Simulation summary

Crystal & Space group & Functional & Result \\
\hline
NdAgAs2 & Pnma & r²SCAN & interband ε2 (0.5 eV) 10; interband ε2 (0.75 eV) 11; interband ε2 (1 eV) 11; interband ε2 (1.25 eV) 15; interband ε2 (1.5 eV) 18; interband ε2 (2 eV) 17 \\
Mg$_3$HfNi$_8$ & #160 & r²SCAN & interband ε2 (3 eV) 11; interband ε2 (5 eV) 7.5 \\
TmMnGe & #62 & r²SCAN & interband ε2 (3 eV) 12; interband ε2 (5 eV) 8.7 \\
La$_2$CuZnSi$_2$ & #187 & r²SCAN & interband ε2 (0.5 eV) 20; interband ε2 (0.75 eV) 19; interband ε2 (1 eV) 18; interband ε2 (1.25 eV) 18; interband ε2 (1.5 eV) 16; interband ε2 (2 eV) 18 \\